Calculations on K2PbPuS4 in P2/m with r²SCAN+rVV10 yield a 5f orbital population per Pu atom (occupied states) of 5.0, an occupied Pu 5f band center relative to the valence band maximum of -1.49 eV, a 3p orbital population per S atom (occupied states) of 4.7 and an occupied S 3p band center relative to the valence band maximum of -2.10 eV.